First-principles data

H3OBr (space group R3m), sheet, 1 layer | DFT (LDA) | mean electron mass 0.50 m_e
triclinic As3O24Sb5Zn12 (space group P1) | DFT-r2SCAN | mean electron mass 2.53 m_e
TaGaOCl4 (space group C2), sheet, 2 layers | DFT-HSE06 | mean electron mass 0.72 m_e
monoclinic As2PRb6Tl3 (space group C2) | vdW-DF3-opt1 (remark: doubtful: the gap is so narrow that the bands may be inverted) | mean electron mass 0.40 m_e